formula & space group & system & method & result \\
\hline
Pr₃SiS₂ & Immm & (010) surface plane & r2SCAN+rVV10 & work function Φ 2.92 eV \\
AgMg₂InS₄ & Pmn2₁ & - & r2SCAN & optical dielectric constant calculated with r2SCAN 4.77 \\